Ag2HgBr2I2 [P1], -0.75% biaxial strain in the (010) plane by PBEsol => volume 33.1 Å³/atom
orthorhombic strontium zirconate (SrZrO₃) [Pnma], -1% biaxial strain in the (001) plane by r²SCAN => maximum distance from O to its first-shell neighbors 2.098 Å, strain along the (001) plane normal 0.795 %
hexagonal VTaCB [P6̄m2] by RPA@r2SCAN => formation energy -0.17 eV atom⁻¹
hexagonal Ti₂HfC (titanium hafnium carbide) [P6₃/mmc] by optB86b-vdW => formation energy -0.49 eV atom⁻¹
monoclinic As2Se3 [P21/c], +0.75% biaxial strain in the (010) plane by HSE12 => calculated lowest direct bandgap 2.625 eV [expt.: unstrained As2Se3 (phase not stated): smallest direct gap = 2.0 eV (single crystal, 300 K, optical absorption)]
tetragonal YPt₆Sb (yttrium platinum antimonide) [P4/mmm] by r2SCAN+SOC => volume 16.9 Å³/atom
Zr4TiAg [P4/mmm] by r2SCAN+SOC => formation energy 0.00 eV atom⁻¹
tetragonal intermetallic SrLa₂ [I4/mmm] by HSE06 => density of states within about 0.2 eV of the Fermi energy 0.980 states/eV per atom, average Fermi velocity 2.913 10⁵ m/s
monoclinic In₅GaAsPSb₄ [Cm] by r2SCAN+D3(BJ) => mixing energy relative to In₅GaAs₂Sb₄ and In₅GaP₂Sb₄ in the Cm structure 0.007 meV/atom
tetragonal Ge₂C [I4̄m2] by PBEsol => min. optical phonon freq. at Γ (imag. as negative) 86.47 1/cm
orthorhombic MgHg₂SSe₂ [Immm], on the lattice of MgCd2SSe2 by optB88-vdW => density of states within about 0.2 eV of the Fermi energy 0.324 states/eV per atom
Mo3W5 [Pmm2], on the lattice of Nb3W5 by r²SCAN => calculated bandgap energy 0.00 eV
monoclinic Mg₂HfO₄ (magnesium hafnium oxide) [C2/m] by QSGW => calculated bandgap energy 7.22 eV
Cu5In [C2/m] by r²SCAN => distance from copper to the closest atom in its first coordination shell 2.545 Å, maximum distance from Cu to its first-shell neighbors 2.880 Å
Rb4TeSe [P4/mmm] by PBEsol => c33 24.19 GPa, c44 5.66 GPa, Poisson's ratio (Voigt–Reuss–Hill average) 0.304, longitudinal wave velocity of the polycrystalline aggregate 2.599 km/s, polycrystalline transverse sound velocity 1.379 km/s, Debye temperature from elastic constants 128.1 K
La4PAsSb2 [P2/m], -0.5% uniaxial strain along [001] by HISS+SOC => density of states within about 0.2 eV of the Fermi energy 0.049 states/eV per atom, strain-induced change in total energy 0.218 meV/atom, longitudinal stress in uniaxial tension (+) or compression (−) -0.448 GPa